DFT results

HfPbN$_2$ (P4/nmm, no. 129) by vdW-DF-cx -> m$_e$* 0.21 m_0
alpha-magnesium sesquicarbide, ε$_{biax}$ = -1% in the (001) plane by PBEsol -> m$_e$* 0.45 m_0
ordered GaSe$_{0.5}$S$_{0.5}$ (R3m, no. 160) by r²SCAN+D4 -> m$_e$* 0.40 m_0
C$_{14}$H$_{16}$Cl$_2$N$_2$O$_6$ (P$\bar{1}$, no. 2), under an applied pressure of 4 GPa by rVV10 (remark: doubtful: the cell isn't fully relaxed) -> m$_e$* 7.07 m_0
BeCd6Te7 (R3) by HSE06 -> m$_e$* 0.11 m_0
Sc$_2$S$_2$Se (Immm, no. 71) by PBEsol -> m$_e$* 0.42 m_0
CdKRbO$_2$ (I4mm, no. 107), (001) plane strained biaxially by +3%, remaining dimensions unchanged by PBEsol+D3(BJ) -> m$_e$* 0.63 m_0
C$_{12}$H$_{12}$As$_2$S$_2$ (P$\bar{1}$, no. 2), under an applied pressure of 3 GPa by rVV10 -> m$_e$* 0.99 m_0
PbPdBr$_6$ (R$\bar{3}$m, no. 166) by r²SCAN+rVV10 (remark: doubtful) -> m$_e$* 0.15 m_0
Na$_2$SiSe$_3$ (Cmc2$_1$, no. 36), ε$_{biax}$ = -1% in the (001) plane by HSE06 -> m$_e$* 0.30 m_0
ordered Rb$_{0.4}$Na$_{0.6}$Br (C2/m, no. 12), under uniaxial strain of -0.5% in the [001] direction by PBEsol -> m$_e$* 0.34 m_0
BiAcK$_2$Te$_4$ (P2/m, no. 10) by r²SCAN-L (remark: doubtful) -> m$_e$* 0.28 m_0
Y2TaNbN4O2 (Pm) by LAK (remark: doubtful) -> m$_e$* 1.16 m_0
B$_3$Sb$_2$As (P3m1, no. 156) by PBEsol -> m$_e$* 0.31 m_0
InB3N4 (Cm) by HSE06 -> m$_e$* 0.41 m_0
NiAs-type MgTe (P63/mmc) by TPSS -> m$_e$* 0.29 m_0
C$_4$H$_6$I$_2$N$_2$Zn (Cmcm, no. 63), under an applied pressure of 8 GPa by MS1 -> m$_e$* 1.06 m_0
Al$_2$In$_2$STe$_3$ (P3m1, no. 156), (0001) plane strained biaxially by +2%, remaining dimensions unchanged by N12 -> m$_e$* 0.18 m_0
Tl$_3$SbF$_6$ (R3, no. 146) by MS-PBEl -> m$_e$* 1.01 m_0
Pb$_3$O$_4$ (red lead) (Pbam, no. 55), ε$_{biax}$ = -1% in the (001) plane by r2SCAN -> m$_e$* 0.55 m_0
Hf3SnO8 (P-4m2) by PBEsol -> m$_e$* 0.44 m_0
C$_4$Si (R3m, no. 160), uniaxial [0001] strain of +2.4%, laterally clamped by PBEsol -> m$_e$* 0.43 m_0
Hg$_4$P$_6$N$_{12}$O (I$\bar{4}$3m, no. 217) by SCAN -> m$_e$* 0.77 m_0
TlIn$_2$RbSe$_4$ (P$\bar{6}$m2, no. 187) by HSE12s (remark: doubtful) -> m$_e$* 0.30 m_0